Simulation summary

crystal  system  method  remark  result
hydrogen-passivated silicon (110) surface outside the reaction site  reaction SiH4(g) → SiH3* + H* (dissociative adsorption; SiH3 goes to the Ge atom and H to the Si atom) at two bonded surface atoms (bare Si and bare Ge), lateral cell area of 1.25 nm²  transition-state theory on RPBE//r2SCAN+rVV10  r2SCAN+rVV10 missed its lab check on barriers  log10 r (r in s⁻¹ per free site), from the gas phase at 1 Torr and 400 °C -2.6; log10 r (r in s⁻¹ per free site), from the gas phase at 1 Torr and 600 °C -1.4; log10 r (r in s⁻¹ per free site), from the gas phase at 1 Torr and 800 °C -0.6; log10 r (r in s⁻¹ per free site), from the gas phase at 1 Torr and 1000 °C 0.0
gaseous IrClBr2  name: dibromochloroiridium  binary-encounter-Bethe (BEB) theory on Hartree-Fock orbitals with an ωB97M-V threshold  not checked against measurements; Hartree-Fock's electronic state may differ from DFT's  total electron ionization cross section at 70 eV 15.0 Å²; total electron ionization cross section at 100 eV 14.4 Å²; total electron ionization cross section at 200 eV 11.3 Å²; total electron ionization cross section at 500 eV 6.56 Å²; total electron ionization cross section at 1000 eV 3.96 Å²